First-principles data

hexagonal AlTa₄B₁₀ [P6/mmm, hexagonal] was studied in r2SCAN, where its average QTAIM atomic volume of Ta equals 11.5 Å³, its average QTAIM atomic volume of Al equals 4.3 Å³ and its average QTAIM atomic volume of B equals 8.5 Å³.

orthorhombic As₃P [Cmcm, orthorhombic] was studied in r2SCAN, where its average QTAIM atomic volume of As equals 21.0 Å³ and its average QTAIM atomic volume of P equals 20.6 Å³.

orthorhombic V₂Pt₃Se₈ [Pbam, orthorhombic] was studied in r2SCAN, where its average QTAIM atomic volume of Pt equals 19.9 Å³, its average QTAIM atomic volume of V equals 9.5 Å³ and its average QTAIM atomic volume of Se equals 25.9 Å³.

tetragonal Cu₂Tl₃F₇ [I4/mmm, tetragonal] was studied in r²SCAN+U, where its average QTAIM atomic volume of Tl equals 27.0 Å³, its average QTAIM atomic volume of Cu equals 8.6 Å³ and its average QTAIM atomic volume of F equals 12.9 Å³.